nickel at the coincidence-lattice interface of copper (111) with the tantalum-terminated (0001) face of WC-type TaN, one solute atom per 0.66 nm², matched at 4:3 surface cells, rotated by 30°, TaN strained by -0.6% and -0.6% / RPBE (remark: not checked against measurements; an idealized interface, with no sites tried inside the TaN) / segregation energy at the most stable site, relative to a substitutional site in bulk Cu (negative = favorable segregation): -0.27 eV
amorphous In-Zn-O with In:Zn = 5:1, In atom (bonded to 6 O; 3.90 Å from the defect) at an O vacancy holding two H (charge +2; as one H on metal and a hydroxyl; the missing O was bonded to 4 In and 1 Zn; nearest metals Zn at 2.0 Å, In at 2.3 Å, In at 2.6 Å, In at 2.7 Å and In at 2.8 Å) / DFT (r2SCAN) (remark: not checked against measurements; a learned potential made the glass; without the cell's charged background, about 0.2 eV higher per unit of positive charge; with the core hole its sign may differ) / In 1s BE shift (initial state only) vs. mean In BE of the defect-free film: -0.38 eV / initial-state In 1s core-level binding energy shift relative to the same atom in the defect-free structure: 0.03 eV
threefold-coordinated Ga with a dangling bond, bonded to two As and one O, near the interface of Al2O3 on the cation-terminated In0.5Ga0.5As(001) surface, 0.5 Å into the In0.5Ga0.5As from interface 2, the lower cation-terminated (001) face of In0.5Ga0.5As against Al2O3, total charge 0, reaction: Ga-H + HF → Ga-F + H2 / HISS + transition-state theory with a kT/h prefactor (remark: one path at one site in one model; not checked against measurements) / base-10 logarithm of the reverse rate constant (s⁻¹) including zero-point energy at 125 °C: 1.4 / base-10 logarithm of the reverse rate constant (s⁻¹) including zero-point energy at 400 °C: 6.3
rutile GeO2 [P42/mnm], Ti on Ge's site, net spin 0 μB at charge 0 and 1 μB at charge -1 / hybrid DFT (HSE06) / (-1/0) thermodynamic transition level above the valence band edge: 3.56 eV / (-1/0) thermodynamic transition level below the conduction band edge: 0.21 eV
pristine rhodium (111) substrate, C atom (bonded to 3 H and Si; C-Si 1.87 Å; one of 3 alike) of intact adsorbed SiMe4, coverage 1.01 per nm² / r2SCAN on r2SCAN+rVV10 geometries (remark: the hole is probably overscreened in this small cell; a charge-transfer final state, so the main line may lie higher) / Bader charge of C with the core hole (hole charge included): -1.39 e / increase in the adsorbate's Bader electron population with the core hole (an overestimate of the charge transfer): 0.44
clean (110) surface of tungsten, reaction [C5H14NSi]* + TaCl5 → Cl* + [C5H14NSi]TaCl4* at a full inhibitor layer of (dimethylamino)trimethylsilane (bound by SiMe3(NMe2) → SiC5H14N* + ½ H2; 2.0 per nm²), 1.48 nm² cell / rev-vdW-DF2//r2SCAN+rVV10 (remark: not checked against measurements; an unconfirmed saddle; its electronic state is in doubt) / ETS relative to the separated reactants: 0.17 eV / activation barrier relative to the adsorbed state: 0.76 eV
IrF6 adsorbed on Si-terminated IrSi(011) (axes b < a < c) / RPBE//rev-vdW-DF2 (remark: the same calculation in rev-vdW-DF2 missed its lab check) / surface binding energy of the adsorbate, Eb (negative if bound): -3.42 eV / reaction energy of formation from solid iridium, gaseous HF and gaseous H2: 2.54 eV
otherwise H-passivated 4H-SiC(000-1) surface with bilayer-high steps, reaction C2H2(g) → C2H2* (addition to dangling bonds; one C atom bonds to each site) at an atom of a step's edge and the lower terrace's nearest (bare Si and bare C), 2.62 nm² cell / rev-vdW-DF2//r2SCAN+rVV10 (remark: not checked against measurements) / product energy referenced to the separated reactants: -4.70 eV
pristine ruthenium (0001) surface, one impact of a neutral 25 eV Ar atom, incident along the normal, aimed at a point 0.1 Å from the highest Ru atom, on a line that passes 0.10 Å from Ru at the top and 1.48 Å from Ru 2.0 Å below the top, slab at 0 K, depths below the host's highest atom, negative above it / r2SCAN molecular dynamics (remark: one trajectory, not a mean) / distance from the projectile to the nearest atom at 1.2 fs: 4.12 angstrom / distance from the projectile to the nearest atom at 7.1 fs: 3.47 angstrom / distance from the projectile to the nearest atom at 13 fs: 2.82 angstrom / distance from the projectile to the nearest atom at 19 fs: 2.17 angstrom / distance from the projectile to the nearest atom at 25.5 fs: 1.57 angstrom / distance from the projectile to the nearest atom at 28.4 fs: 1.48 angstrom
reaction of HF2⁻ with the cyclic SiF2O(SiH2O) cluster in water (strained SiO2 model, breaking the Si–O bond of SiF2-O), 3 further explicit waters, etchant at 1 mol/L, an alternative to the lowest path found, associative path / ωB97M-V/C-PCM//B3LYP-D4 (remark: this method missed its lab check; rough, as a constrained structure stands in for a saddle) / Gibbs free energy barrier at 25 °C (largest rise from the reactants or any preceding minimum): 36.0 kJ mol⁻¹
Ni3Si [#221], one O atom captured by the Ni monovacancy, O next to 1 Si and 2 Ni, including the vacancy's formation, O taken from H2O with release of H2, removed Ni referred to the pure element / DFT (r2SCAN) (remark: not checked against measurements) / solution energy E_sol excluding zero-point energy: 3.62 eV / heat of solution with zero-point correction: 3.39 eV
gas-phase ion-pair formation e⁻ + SnMe(vinyl) → SnMe⁺ + C2H3⁻ + e⁻ / B2GP-PLYP-D3(BJ)//ωB97X-D3(BJ) (remark: not checked against measurements) / thermochemical threshold Eth(0 K): 8.94 eV
solid HfF4 [C2/c], etch reaction HfF4(s) + 2 CH4(g) → HfF2(CH3)2(g) + 2 HF(g) / HSE06-D3(BJ)//r2SCAN+rVV10 (remark: only r2SCAN+rVV10 has a lab check's verdict) / net reaction energy per atom removed: 6.83 eV
Hf [#194], one oxygen atom captured by a single vacancy, O next to 5 Hf / PBEsol on rescaled r2SCAN geometries (remark: not checked against measurements; a site further from the vacancy may bind it more) / ZPE-uncorrected E_bind(O_i–vacancy) with attraction taken as positive: 0.05 eV / O–vacancy binding energy (relative to interstitial O, positive for attraction, with r2SCAN ZPE correction): 0.05 eV
GaP(001) 2×2 surface under H coverage, reaction GaCH3(g) + H* → GaH(CH3)* (insertion in a surface bond) at a surface P atom, one H on each dimer, 1.18 nm² cell / transition-state theory on ωB97M-V//r2SCAN+rVV10 (remark: not checked against measurements) / common logarithm of the barrier-crossing frequency per free site, in s⁻¹, from the gas at 1 Torr and 400 °C: -0.2 / common logarithm of the barrier-crossing frequency per free site, in s⁻¹, from the gas at 1 Torr and 550 °C: 0.3 / common logarithm of the barrier-crossing frequency per free site, in s⁻¹, from the gas at 1 Torr and 700 °C: 0.7 / log10 of the surface reaction rate constant in s⁻¹, starting from the adsorbed state, at 400 °C: 7.2 / log10 of the surface reaction rate constant in s⁻¹, starting from the adsorbed state, at 550 °C: 8.2 / log10 of the surface reaction rate constant in s⁻¹, starting from the adsorbed state, at 700 °C: 8.9
bixbyite In2O3 [#206], substitutional Zn on the In site, charge 0, spin 1/2, on the In site with 6 O at a mean 2.19 Å, about C2 symmetry, nucleus: In with 6 O at 2.17 to 2.22 Å, 2.22 Å from the atom with the most spin, mean of 2 alike / PBEsol on HSE06 geometries (remark: a lower, rearranged state exists) / ¹¹⁵In nuclear quadrupole coupling constant: 145 MHz / atomic spin population (Voronoi partitioning): -0.002 electrons
CdS [#216], γ-line for a rigid shift of 1/2[1-10] on the (110) plane / DFT (r2SCAN) (remark: not checked against measurements) / γus (normal relaxation only): 658 mJ/m² / u_max/u_slip on the γ-line, with relaxation only perpendicular to the slip plane: 0.5 / τ_max (relaxed only along the normal): 5.43 GPa
MoSi2 [#139], substrate-free layer, 1.17 nm thick, parallel to the (001) plane, 9 atomic layers, both faces Si-terminated and cut 1.29 Å above the next Mo layer, 300 K, current along [010] / RPBE on rescaled r2SCAN geometries (remark: not checked against measurements) / G_ball/W: 3.63 G₀/nm / area-specific ballistic conductance G_bal/A: 0.238 ×10¹⁵ S/m² / ratio of ballistic conductance per cross-sectional area to that of the bulk: 2.13 / conductivity relative to bulk at the same constant relaxation time: 1.86
gas-phase protolysis RuCp2 + CH3OH → Ru(CH3O)Cp + CpH / ωB97X-D3(BJ) / molar reaction entropy ΔrS at T = 298 K and p = 1 bar: 67.3 J/(mol K) / reaction zero-point energy change ΔE_ZPE: -5.1 kJ mol⁻¹
amorphous phase of In-Ga-Zn-O with 1:3:2 cation stoichiometry, O atom (bonded to 2 Ga and 1 Zn at 1.83 to 2.02 Å) (the lower in coupling of 2 such), defect-free, quenched sample 5 / r2SCAN with semicore states (remark: such values missed their lab check; a learned potential made the glass) / ¹⁷O quadrupolar coupling constant C_Q: -4.71 MHz
gaseous NbF3⁻, doublet, anion of: niobium trifluoride / ωB97M-V//ωB97X-D3(BJ) (remark: a ground state's spin is unsure) / electronic energy of the quartet relative to the doublet: 0.07 eV
clean (100)-oriented TiN surface, pyridine adsorbed, 1.16 nm² cell / r2SCAN+rVV10 / closest N···Ti contact, N of the molecule to Ti of the surface: 2.06 angstrom / closest C···Ti contact, C of the molecule to Ti of the surface: 2.26 angstrom / relative lengthening of the adsorbate's most stretched C-C bond on adsorption: 6 % / Bader net charge of the adsorbate: -1.06 e
the reaction CH3NCH2* + O* → CH3NCH* + OH* on Mo(321) / rev-vdW-DF2 (remark: this method missed its lab check) / transition-state energy relative to the separately adsorbed reactants: 1.33 eV
fluorinated monoclinic HfO2(-111), with 18.3 F per nm², one impact of a neutral 35 eV Ar atom, incident along the normal, on a line that passes 1.14 Å from F 1.0 Å above the top and 1.30 Å from Hf 0.5 Å below the top, slab at 0 K, depths below the host's highest atom, negative above it / r2SCAN molecular dynamics (remark: one trajectory, not a mean) / depth coordinate of the projectile at time 1 fs: -4.00 angstrom / depth coordinate of the projectile at time 6 fs: -3.35 angstrom / depth coordinate of the projectile at time 11 fs: -2.70 angstrom / depth coordinate of the projectile at time 16.3 fs: -2.06 angstrom / depth coordinate of the projectile at time 18.5 fs: -1.80 angstrom / depth coordinate of the projectile at time 22.2 fs: -1.43 angstrom
Si4O5N2/Si(001), Si atom (bonded to 2 O at 1.63 to 1.64 Å, 1 N at 1.72 Å and 1 Si at 2.52 Å; 1.4 Å from the defect's centre; 3.7 Å into the amorphous Si4O5N2 from the interface) at an O vacancy (charge 0; 4.8 Å into the amorphous Si4O5N2 from the interface) in a stack / HSE06 ΔSCF (remark: atoms' shifts narrowly missed their lab check; one small model of the interface; the frozen core made Si's shifts 12% too large in test molecules; includes this model's interface dipole) / Si 2p core-level binding-energy shift ΔEB from the average peak position inside the pristine silicon: 2.93 eV
the bcc Mo(110) / Pnma Rh2Si(010) junction, listed from the bottom up, matched at 6:1 surface cells, strained by up to 2.4%, each crystal's close-packed rows turned from the last one's by 5° / DFT-PBEsol (remark: the same calculation in r2SCAN missed its lab check; an idealized interface) / work of adhesion between the lower Mo and the upper Rh2Si: 5.01 J m⁻²
M-phase (P21/c) Hf0.5Zr0.5O2 (110) film with 8 layers of metal ions and vacuum on both sides, Hf and Zr in alternate planes, in-plane lattice relaxed, with areas as cut, bare / HSE06 on r2SCAN+rVV10 geometries (remark: not checked against measurements; the k-mesh can miss a band edge) / Eea relative to the bulk conduction-band edge (mean of both sides): 1.45 eV
amorphous In-Zn-O with In:Zn = 1:3, O atom (bonded to 4 Zn at 1.94 to 2.08 Å), defect-free, quenched sample 1 / r2SCAN with semicore states (remark: such values missed their lab check; a learned potential made the glass; the sign means little, as η is near 1) / ¹⁷O quadrupolar coupling constant C_Q: 1.37 MHz
α-cristobalite SiO2(101) surface with 4.9 single silanols/nm², etch step (*O)2Si(OH)2 + HF(g) → (*O)SiF(OH)2 + *OH (HF breaking the Si-O back bond; once the site has reacted with 1 H2O), 1.63 nm² cell / HSE06-D3(BJ)//r2SCAN+rVV10 with a ωB97M-V cluster correction (remark: not checked against measurements) / adsorption energy E_ads before reaction (negative = exothermic): -0.60 eV / relative energy of the product (separated reactants = 0): -0.40 eV
B4C [#8], Ta interstitial / DD-RSH-CAM (remark: a lower state may be missing; a further charge may be stable; this method missed its lab check) / most positive stable charge state: 3 e / lowest stable net charge: -3 e
α-Al2O3(0001) (initially bare) at a coverage of 7.3 HF/nm², removal of one surface atom as H2O(g), 1.37 nm² cell / HSE06//r2SCAN+rVV10 (remark: not checked against measurements; a rebuilt layer, which a real surface needn't reach; an upper bound) / lowest-energy removal cost among the sites examined, any ligands taken off the surface: 1.37 eV
monoclinic ZrO2(-111) hydroxylated to 4.5 bridged OH groups/nm², Cl atom (in Cl2HHfO; bonded to Hf, and to Zr of the surface) of the adsorbed product of the step O-HfCl3* + H2O → O-HfCl2(OH)* + HCl (earlier: HfCl4 binds at O-H and loses Cl as HCl), coverage 0.75 per nm² / HSE06 ΔSCF on r2SCAN+rVV10 geometries (remark: not checked against measurements; the product may have lower forms) / Cl 2p3/2 core-level shift (CLS) from the line of Cl bound to Hf in gas-phase HfCl4: -2.60 eV